First-principles data

In2GaAl3Sb6 (Pm), neutral Ga antisite on the In site (site 1 of 2), calculated in a cell of 24 atoms / r2SCAN meta-GGA / mean outward relaxation of the nearest neighbours around the defect -0.114 Å / maximum host-atom displacement Δr_max 0.144 Å
Au2In2BiSb (P-4m2) / r2SCAN meta-GGA / N(E) within ~0.4 eV of E_F 0.371 states/eV per atom
RhAsP (P1), neutral interstitial H atom, calculated in a cell of 36 atoms / HSE06 hybrid DFT / calculated largest eigenvalue gap in the neighborhood of the Fermi level 0.304 eV / calculated gap between the highest occupied and lowest unoccupied levels 0.000 eV
CaAgCuSi2 (1 0 0) (I-4m2), 4.1 Å thick / DFT (PBEsol) / work function φ 3.70 eV
Mg3Co4Si4 (I-43m), substitutional Cd on the Mg site, 1 out of 12 / MACE-MPA-0 (machine-learned potential) / ΔE_sub 0.74 eV
RhNi2Al3 (P4/mmm), (110) surface, 12.3 Å film / HSE06 hybrid DFT (remark: doubtful: it includes the strain energy of another functional's geometry) / E_surf 1.85 J/m^2
BaHfAs2 (R-3m) / r2SCAN meta-GGA / mean atomic volume 26.6 Å³/atom
In3Ga5P2As6 (P1), neutral P vacancy (site 2 of 2), 32-atom cell, from the pure elements / PET-MAD-S 1.6 (machine-learned potential) / E_form 2.96 eV
CaRhNiSi2 (I-4m2), neutral Rh antisite on the Si site, 25-atom host supercell, chemical potentials taken from the elemental phases / r2SCAN meta-GGA / E_form 1.39 eV
HfZr3NbN5 (I4mm), (110) surface, 9.0 Å film / r²SCAN+D3(BJ) (remark: doubtful: the cells may differ in a second way, such as a distortion that only some of them made, so their differences needn't come from the stated change) / E_surf 1.86 J/m^2
AlTe (C2/m), sheet, 1 layer / HSE06@PBE / calculated minimum direct energy gap 2.583 eV
Zr2Nb3Fe (R-3m), substitutional Ta on the Nb site, 1 out of 12 / optB86b-vdW / N(E) within ~0.4 eV of E_F 0.936 states/eV per atom